Simulation summary

Zr at the Cu Σ11 (113) symmetric tilt GB with [1-10] tilt axis (fcc), substituting for Cu 2.2 Å from the boundary plane, one solute atom per 0.85 nm² by r²SCAN (remark: this method missed its lab check) -> segregation energy ΔE<sub>seg</sub> from a bulk Cu substitutional site (negative if bound) -0.13 eV